Ba4N2FCl in R-3m by PBEsol0 → theoretical band gap 2.50 eV
hydrogen bromide phase III by MS1 → theoretical band gap 5.61 eV
cubic RhTlRb2F6 in Fm-3m by HSE06 → theoretical band gap 4.40 eV
tetragonal Sn8RhRu3 in P422, +1% (100) biaxial strain by HSEsol+SOC → theoretical band gap 0.00 eV
scheelite-type barium molybdate in I41/a, +0.75% (001) biaxial strain by TPSSh → theoretical band gap 5.09 eV [experimental value: unstrained BaMoO4 (scheelite, I41/a): optical gap = 4.47 eV (powder, ball-milled 30 min at 850 rpm, crystallite size 27 nm, UV-Vis absorption)]
rhombohedral Cd4MgS2Se3 in R3m, -4.5% uniaxial deformation along [0001], cell otherwise fixed by HSE06 → theoretical band gap 1.98 eV
hexagonal Hf5Sc in P-62m by HSE06 → theoretical band gap 0.00 eV
monoclinic BiSBr (bismuth sulfobromide) in P21/m by DD-r2SCANH → theoretical band gap 2.54 eV [experimental value: BiSBr (Pnma): optical gap = 1.96 eV (optical absorption)]